Calculated properties

rVV10 predicts that HfPt4S10 (space group C2/m, No. 12) (remark: without LO-TO splitting) has a highest phonon wavenumber at q = 0 (without LO–TO splitting) of 337 1/cm.
PBEsol gives chalcopyrite CdSnAs2 (-1% biaxial strain in the (100) plane) (remark: without LO-TO splitting) a highest phonon wavenumber at q = 0 (without LO–TO splitting) of 225 1/cm.
PBEsol predicts that Ti2PtPdGa2 (space group P-6m2, No. 187) (at 16 GPa) (remark: without LO-TO splitting) has a highest phonon wavenumber at q = 0 (without LO–TO splitting) of 332 1/cm.
PBEsol predicts that In2Al2NP3 (space group Amm2) (-1.5% biaxial strain in the (001) plane) (remark: without LO-TO splitting) has a highest phonon wavenumber at q = 0 (without LO–TO splitting) of 589 1/cm.